First-principles data

r2SCAN predicts that bismuth tantalate in C2 has an onset of strong absorption (10 per μm) of 3.994 eV, a reflectance at 589 nm of 16.93 %, a refractive index at 589 nm of 2.398, an extinction coefficient at 589 nm of 0.000, a refractive index at 193 nm of 1.978 and an extinction coefficient at 193 nm of 1.722. HLE17 predicts that SrMgAlNbO6 in F-43m has an onset of strong absorption (10 per μm) of 4.016 eV, a reflectance at 589 nm of 14.14 %, a refractive index at 589 nm of 2.205, an extinction coefficient at 589 nm of 0.000, a refractive index at 193 nm of 1.450 and an extinction coefficient at 193 nm of 0.566. r2SCAN gives RbCsO in F-43m an onset of strong absorption (10 per μm) of 2.900 eV, a reflectance at 589 nm of 13.69 %, a refractive index at 589 nm of 2.175, an extinction coefficient at 589 nm of 0.000, a refractive index at 193 nm of 1.740 and an extinction coefficient at 193 nm of 0.708. PBEsol gives SrMg2Sb2 in I4/mmm an onset of strong absorption (10 per μm) of 1.477 eV, a reflectance at 589 nm of 47.19 %, a refractive index at 589 nm of 4.584, an extinction coefficient at 589 nm of 1.882, a refractive index at 193 nm of 0.649 and an extinction coefficient at 193 nm of 2.011. r2SCAN gives Na2CdOTe in P4/mmm an onset of strong absorption (10 per μm) of 2.012 eV, a reflectance at 589 nm of 23.35 %, a refractive index at 589 nm of 2.766, an extinction coefficient at 589 nm of 0.500, a refractive index at 193 nm of 1.524 and an extinction coefficient at 193 nm of 1.581. HSE06 predicts that potassium bismuth sulfide in P-3m1 has an onset of strong absorption (10 per μm) of 2.989 eV, a reflectance at 589 nm of 23.99 %, a refractive index at 589 nm of 2.920, an extinction coefficient at 589 nm of 0.000, a refractive index at 193 nm of 0.647 and an extinction coefficient at 193 nm of 2.089. evGW0@r²SCAN gives strontium aluminum niobate in Fm-3m an onset of strong absorption (10 per μm) of 5.892 eV, a reflectance at 589 nm of 11.24 %, a refractive index at 589 nm of 2.009, an extinction coefficient at 589 nm of 0.000, a refractive index at 193 nm of 3.201 and an extinction coefficient at 193 nm of 0.887. DSH gives CsIO3 in Pmn21 an onset of strong absorption (10 per μm) of 5.522 eV, a reflectance at 589 nm of 9.684 %, a refractive index at 589 nm of 1.904, an extinction coefficient at 589 nm of 0.000, a refractive index at 193 nm of 2.336 and an extinction coefficient at 193 nm of 0.802.